Calculated properties

At the r2SCAN meta-GGA level, ThB₂C₂ (P4/mbm, #127) shows a net spin moment of 0.0 Bohr magnetons per atom. At the HSE06+D3 level, RuMg₃I₈ (P2/m, #10) shows a mean atomic volume of 31 Å3/atom. At the r2SCAN meta-GGA level, Ta₁₅C₁₄ (Immm, #71) shows a ρ_calc of 14.46 g/cm³, an energy relative to competing phases of 11 meV atom⁻¹, a cohesive energy of 8.48 eV/atom and a DOS at the Fermi level of 0.31 per eV per atom. At the DD-r2SCANH with spin-orbit coupling level, Mg₃TeSe₂ (Cc, #9) shows a lowest direct band-to-band transition energy minus band gap in DD-r2SCANH of 0.00 eV. At the r2SCAN meta-GGA level, LiCu3AlSbO6 (P6322) shows a theoretical Eg of 1.3 eV. At the r2SCAN meta-GGA level, BeV₂Ta₃Si₃ (Pnma, #62) shows an enthalpy of formation of -0.6 eV/atom. At the r2SCAN meta-GGA level, IrLi₂O₃ (C2/c, #15) shows a modulus of rigidity of 75 GPa and a modulus of elasticity of 190 GPa. At the r2SCAN+rVV10 level, Li₂NaSb (Fm3̄m, #225) shows a ρ_calc of 3.39 g/cm³, an energy relative to competing phases of -17 meV atom⁻¹ and a cohesive energy of 2.49 eV/atom. According to HSE06 hybrid DFT, TcSn₇InAg₁₅Se₈S₁₆ (P1, #1) has a theoretical minimum direct band gap of 0.94 eV. At the r2SCAN meta-GGA level, Mg22Ti6O27 (Cmmm) shows a modulus of rigidity of 128 GPa and a modulus of elasticity of 310 GPa. According to r2SCAN+rVV10, the (21-30) surface of Pd7Bi8 (P-3m1) has a surface energy per unit area of 0.9 J/m^2. At the RPBE level, Bi₂ZrSc (Pnnm, #58) shows a RPBE-calculated nitrogen adsorption energy ΔE_N* of -0.88 eV. At the r2SCAN meta-GGA level, AlNi₂Er (P6₃/mmc, #194) shows a ρ_calc of 8.12 g/cm³, an energy relative to competing phases of 15 meV atom⁻¹ and a DOS at the Fermi level of 0.52 per eV per atom. According to r2SCAN meta-GGA, Zr₄TlC₂Bi₃ (R3̄m, #166) has a mean atomic volume of 23 Å3/atom. At the HSE06 hybrid DFT level, GaCsTe₂ (C2/c, #15) shows a theoretical Eg of 2.2 eV. At the r2SCAN meta-GGA level, Lu₃Si₂ (P4/mbm, #127) shows a mean atomic volume of 22 Å3/atom. According to r2SCAN meta-GGA, Cu₂ThAs₂ (P3̄m1, #164) has an enthalpy of formation of -0.7 eV/atom. According to r2SCAN+U, a (001) slab of V₂CuO₆ (P1̄, #2) has a surface energy per unit area of 0.6 J/m^2. According to r2SCAN meta-GGA, Co₉Zr₂Tb (R3̄m, #166) (remark: 4f moments left out) has a net spin moment of 1.0 Bohr magnetons per atom. At the r2SCAN meta-GGA level, a (001) slab of ordered Mg₀.₅Zn₁.₅NbIr (I4̄2d, #122) shows a work function φ of 3.9 eV. According to RPBE, the (011) surface of RhAs (Pnma) has a RPBE-calculated hydrogen adsorption energy ΔE_H* of 0.20 eV. According to HSEsol, NaCl-type CdS has a net spin moment of 0.0 Bohr magnetons per atom. At the r2SCAN meta-GGA level, Gd3Sb5O12 (I-43m) shows a theoretical Eg of 3.6 eV. According to r2SCAN meta-GGA, a (010) slab of YCa₃S₄ (Pmmm, #47) has a surface energy per unit area of 0.6 J/m^2. At the r2SCAN+rVV10 level, K2Rh3Te6 (C2/m) shows an equilibrium crystal shape (ECS) elongation of 1, a degree of flatness of the equilibrium particle shape of 1.54, a dominant facet family's share of the equilibrium crystal shape (ECS) area of 32 %, an area-averaged γ of the equilibrium crystal shape (ECS) of 0.47 J/m^2, a formation energy ΔEf for a 5 nm crystallite of -0.512 eV/atom and a Wulff crystal sphericity of 0.88. At the r2SCAN meta-GGA level, Li8MgNi (R-3m) shows a mean atomic volume of 19 Å3/atom. At the r2SCAN meta-GGA level, LaSmAl2O6 (Pmn21) (remark: 4f moments left out) shows a net spin moment of 0.0 Bohr magnetons per atom. According to r2SCAN meta-GGA, B1 CeN (without spin polarization) has a modulus of rigidity of 81.8 GPa and a modulus of elasticity of 210 GPa. At the r2SCAN+rVV10 level, AcCl₃ (P6₃/m, #176) shows a modulus of rigidity of 17 GPa and a modulus of elasticity of 43 GPa. According to G0W0 with spin-orbit coupling, Bi₂Ge₂O₇ (C2/m, #12) has a theoretical Eg of 3.3 eV. According to DFT (PBEsol), In₂Ir₂Sc₃Dy₅ (F4̄3m, #216) (remark: 4f moments left out) has a net spin moment of 0.0 Bohr magnetons per atom. According to r2SCAN+U, at the ground state's structure, SrBaOI₂ (C2/m, #12) has a predicted Ce³⁺ 5d level position below the host CBM of 0.74 eV.